Computed values

Compound	System	Method	Remark	O 1s binding energy (referenced to the vacuum level of the adsorbate-free surface, calibrated to one measured line) [eV]	Oxygen 1s core-electron binding energy shift (ΔCEBE) from the same level in the substrate [eV]
OH-terminated amorphous SiO2 (4.1 OH nm⁻²)	surface O atom (bonded to Si, and to Hf of the adsorbate; 0.4 Å below the adsorbate-free surface's top heavy atom; one of 2 alike) beside the adsorbed product of the step (O)2Hf(NEtMe)2* + H2O → (O)2Hf(NEtMe)(OH)* + HNEtMe (earlier: Hf(NEtMe)4 binds at O-H and loses NEtMe as HNEtMe, then the grafted group loses NEtMe as HNEtMe to another O-H), 0.69 nm⁻² coverage	PBEsol ΔSCF on r²SCAN+rVV10 geometries	its lab check passed, but had no case like this; one small patch, and a learned potential made the glass; the surface is metastable, as it has a lower form; the product may have lower forms	537.02	-1.14